Simulation summary

formula & symmetry & functional & remark & excess enthalpy over a mechanical mixture of Cm SbBiTeSe₂ and Cm SbPTeSe₂ [meV/atom] \\
\hline
Sb2BiPTe2Se4 & Cm & HSE06+D3(BJ) & doubtful: it includes the strain energy of another functional's geometry & -7.239 \\